Computed values

## gaseous TaCl5(AsH3), name: (arsine)pentachlorotantalum
ωB97M-V//ωB97X-D3(BJ) results
remark: DFT may falsely share the charge between the ion's pieces
change in cation energy upon optimization from the neutral structure to loosely bound fragments: -1.13 eV

## gaseous CoCp, name: (cyclopentadienyl)cobalt
ωB97M-V//ωB97X-D3(BJ) results
ΔE for cation relaxation from the neutral equilibrium structure: -0.03 eV

## gaseous AlH(NEtMe), name: (ethylmethylamido)hydridoaluminium
ωB97M-V//ωB97X-D3(BJ) results
ΔE for cation relaxation from the neutral equilibrium structure: -1.14 eV
anion relaxation energy (E_relaxed − E_neutral geometry): -0.44 eV

## gaseous SiEt3, name: triethylsilicon
ωB97M-V//ωB97X-D3(BJ) results
ΔE for cation relaxation from the neutral equilibrium structure: -1.03 eV
anion relaxation energy (E_relaxed − E_neutral geometry): -0.58 eV